## cesium silver copper bromide Cs2AgCuBr6 in I4/mmm
HSE06 results
remark: doubtful
calculated direct band gap: 0.474 eV

## tungsten manganese germanide WMn2Ge in P4/mmm, biaxially strained by +0.75% in the (001) plane
SCAN results
density of electronic states g(E) within roughly 0.2 eV on either side of the Fermi level: 0.278 states/eV per atom
average band velocity magnitude at E_F: 4.417 10⁵ m/s
strain-induced change in total energy: 2.142 meV/atom
⟨σ_∥⟩ (tension positive): 3.778 GPa